| formula | space group | case | theory | remark | result |
|---|---|---|---|---|---|
| YAG (Y3Al5O12) | - | Sr-on-Al substitution (SrAl), 16a site, CN = 6 (O), d_avg = 1.92 Å | hybrid DFT (HSE06) | - | minimum Sr–O interatomic distance in charge state +1 2.30 angstrom; displacement of Sr from the lattice site in charge state +1 0.26 angstrom; minimum Sr–O interatomic distance in charge state -1 2.30 angstrom; displacement of Sr from the lattice site in charge state -1 0.00 angstrom |
| B-Nb2O5 | C2/c | Sr-on-Nb substitution (SrNb) | hybrid DFT (HSE06) | - | minimum Sr–O interatomic distance in charge state -1 2.33 angstrom; displacement of Sr from the lattice site in charge state -1 0.42 angstrom; minimum Sr–O interatomic distance in charge state -3 2.26 angstrom; displacement of Sr from the lattice site in charge state -3 0.15 angstrom |
| monoclinic WO3 | P2_1/c | Sr-on-W substitution (SrW) | DFT (r2SCAN) | - | minimum Sr–O interatomic distance in charge state -2 2.30 angstrom; displacement of Sr from the lattice site in charge state -2 0.36 angstrom; minimum Sr–O interatomic distance in charge state -4 2.28 angstrom; displacement of Sr from the lattice site in charge state -4 0.16 angstrom |
| HfZrO4 | P-1 | Sr-on-Hf substitution (SrHf), ordered phase of the alloy | DFT (r2SCAN) | this charge state isn't settled | minimum Sr–O interatomic distance in charge state +2 2.31 angstrom; displacement of Sr from the lattice site in charge state +2 0.79 angstrom |